Simulation summary

LAK on r²SCAN geometries predicts that a Zn atom (bonded to 4 O; 2.97 Å from the defect) at an O vacancy holding two H (charge +2; as one H on metal and a hydroxyl; the missing O was bonded to 1 In, 1 Ga and 1 Zn; nearest metals Ga at 1.8 Å, In at 2.4 Å, Zn at 2.5 Å, Zn at 3.0 Å and Ga at 3.6 Å) in amorphous InGaZnO4 (remark: such values missed their lab check; a learned potential made the glass) has a ⁶⁷Zn quadrupolar coupling constant C_Q of 21.3 MHz.